Task: estimate the HSE06 hybrid DFT result for Cu₂CdSnTe₄ [#121] (remark: doubtful).
Answer: computed maximum bandgap in the neighbourhood of the Fermi energy 0.689 eV